Calculated properties

When a B atom (bonded to 3 F, and to O of the surface) of intact adsorbed BF3 on amorphous InGaZnO4 with 6.9 OH per nm² (coverage 0.86 per nm²) is calculated with HSE06 ΔSCF on r2SCAN+rVV10 geometries (remark: its lab check passed, but had no case like this; one small patch, and a learned potential made the glass; the surface is metastable, as it has a lower form; partly dissociated, with a bond stretched by over 18%; a bond of the surface opens), the B 1s binding energy (referenced to the vacuum level of the adsorbate-free surface, calibrated to one measured line) is 198.74 eV.
When a B atom (in BCl2; bonded to 2 Cl, and to 2 Ru of the surface) of reacted BCl3 (split into BCl2 (on Ru) and Cl (on Al and Ru)) on bare (110) face of RuAl (surface coverage 1.00 nm⁻²) is calculated with RPBE ΔSCF on r2SCAN+rVV10 geometries (remark: its lab check passed, but had no case like this; other products may be lower), the B 1s BE (vs. EF, one-point calibration to experiment) is 190.86 eV.
We ran HSE06 ΔSCF on r2SCAN+rVV10 geometries on a B atom (bonded to 3 H, and to O of the surface) of intact adsorbed BH3 on a-Al2O3 functionalized with OH at 7.2 groups/nm² (surface coverage 0.90 nm⁻²) (remark: its lab check passed, but had no case like this; one small patch, and a learned potential made the glass; the surface is metastable, as it has a lower form; a bond of the surface opens) and found that its B 1s binding energy (referenced to the vacuum level of the adsorbate-free surface, calibrated to one measured line) is 193.72 eV.
We ran PBEsol ΔSCF on r2SCAN+rVV10 geometries on a B atom (in BCl2; bonded to 2 Cl, and to C of the surface) of reacted BCl3 (split into CH3BCl2 (with CH3 from the slab, with no bond to the surface) and Cl (on Si)) on α-cristobalite SiO2(101) with OSiMe3 and OH coverages of 2.4 and 2.4 nm⁻² (surface coverage 0.61 nm⁻²) (remark: its lab check passed, but had no case like this; one of several forms of this termination; other products may be lower; less sure, as electrons probably drifted into a level that the hole pulls down) and found that its B 1s binding energy (referenced to the vacuum level of the adsorbate-free surface, calibrated to one measured line) is 197.36 eV.
We ran r2SCAN ΔSCF on r2SCAN+rVV10 geometries on a B atom (bonded to 3 H, and to 2 Ni and Al of the surface) of intact adsorbed BH3 on bare (110) face of NiAl (surface coverage 1.08 nm⁻²) (remark: its lab check passed, but had no case like this) and found that its B 1s BE (vs. EF, one-point calibration to experiment) is 188.02 eV.
When a B atom (in BCl2; bonded to 2 Cl, and to N of the surface) of the adsorbed product of the step N-H* + BCl3 → N-BCl2* + HCl on (0001)-oriented β-Si3N4 with surface concentrations of 6.0 × 10¹⁴ NH2/cm² and 6.0 × 10¹⁴ NH/cm² (surface coverage 0.67 nm⁻²) is calculated with HSE06 ΔSCF on r2SCAN+rVV10 geometries (remark: its lab check passed, but had no case like this; the product may have lower forms; less sure, as electrons probably drifted into a level that the hole pulls down), the B 1s binding energy (referenced to the vacuum level of the adsorbate-free surface, calibrated to one measured line) is 196.20 eV.
We ran PBEsol ΔSCF on r2SCAN+rVV10 geometries on a B atom (bonded to 3 F, and to O of the surface) of intact adsorbed BF3 on a-HfO2 functionalized with OH at 6.7 groups/nm² (surface coverage 0.84 nm⁻²) (remark: its lab check passed, but had no case like this; one small patch, and a learned potential made the glass; a bond of the surface opens) and found that its B 1s binding energy (referenced to the vacuum level of the adsorbate-free surface, calibrated to one measured line) is 198.51 eV.
When a B atom (in C2H6B; bonded to 2 C, and to 3 Ir of the surface) of reacted BMe3 (split into C2H6B (on Ir) and CH3 (on Ir)) on clean Ir(111) (surface coverage 0.98 nm⁻²) is calculated with RPBE ΔSCF on r2SCAN+rVV10 geometries (remark: its lab check passed, but had no case like this; other products may be lower), the B 1s BE (vs. EF, one-point calibration to experiment) is 188.75 eV.
When a B atom (bonded to 3 Cl, and to N of the surface) of intact adsorbed BCl3 on bare TiN(100) (coverage 0.86 per nm²) is calculated with PBEsol ΔSCF on r2SCAN+rVV10 geometries (remark: its lab check passed, but had no case like this), the B 1s BE (vs. EF, one-point calibration to experiment) is 192.91 eV.
When a B atom (in BCl2; bonded to 2 Cl, and to Co of the surface) of reacted BCl3 (split into BCl2 (on Co and Si) and Cl (on Co and Si)) on bare CoSi2(111), ending in a Si-Co-Si trilayer (coverage 0.91 per nm²) is calculated with RPBE ΔSCF on r2SCAN+rVV10 geometries (remark: its lab check passed, but had no case like this; other products may be lower), the B 1s BE (vs. EF, one-point calibration to experiment) is 190.84 eV.